Calculated properties

indium(III) telluride (In₂Te₃), freestanding sheet, at the lattice parameters of Sb₂Te₃; r2SCAN (remark: doubtful); work function φ: 5.71 eV
ordered Zr₀.₅Hf₀.₅PdSi₂ [No. 6]; PBEsol; calculated VBM–CBM gap: 0.00 eV
ordered In₀.₂₅Ga₀.₇₅P₀.₂₅As₀.₇₅ [No. 6], under uniaxial strain of -2.25% in the [010] direction; PBEsol; unit-cell parameter a: 7.049 Å; cell length b: 3.942 Å; lattice constant c: 7.062 Å; density: 5.219 g/cc; average distance from each atom to its closest neighbor: 2.428 Å; shortest In–neighbor distance in the first coordination shell: 2.521 Å
AlB4N3As2 [Cm]; PBE0@PBE; calculated E_g^dir: 2.639 eV
thallium chloride (TlCl) [No. 225], shear strain of +0.75% between the [110] and [001] directions; PBE; static dielectric constant ε_0: 24.5 [experimental value: unstrained TlCl (Pm-3m): static permittivity = 31.9 (table mostly at 300 K)]
WMoRu₃Co₃ [No. 6]; SevenNet-l3i5 (machine-learned potential); E_f: -0.07 eV atom⁻¹
SRO (SrRuO₃) [No. 221], at the lattice parameters of SrFeO₃; PBEsol (remark: doubtful); density of states N(E) averaged over approximately E_F ± 0.2 eV: 0.684 states/eV per atom
YSc₄N₅ [No. 87]; PBEsol; second-order elastic constant C44: 153.2 GPa; VRH Poisson's ratio: 0.197; polycrystalline longitudinal sound velocity: 9.212 km s⁻¹; polycrystalline transverse sound velocity: 5.659 km s⁻¹; θ_D from elastic constants: 815.9 K
2H-YCuO₂, pressure: 6 GPa; PBEsol (remark: doubtful); hole effective mass (harmonic mean over directions): 6.223 m0
MgInAlO₄ [No. 160]; PBEsol; volume per atom: 11.4 Å3/atom
HfMoO₅ [No. 31], under uniaxial strain of +1.2% in the [010] direction; HSE06@PBE; calculated VBM–CBM gap: 2.41 eV
Mg₂TlAl [No. 216], at the lattice parameters of Mg₂TlIn; r2SCAN; average distance from each atom to its closest neighbor: 3.183 Å; mean bond length between the Al site and its 8 nearest neighbours: 3.183 Å